First-principles data

At the r2SCAN+D3(BJ) level, Ag8CuLa10Zn (I4/mmm) (remark: doubtful: it includes the strain energy of another functional's geometry) shows a ΔH_mix relative to La5Ag4Cu (P4/mmm) and La5Ag4Zn (P4/mmm) of 3.125 meV atom⁻¹.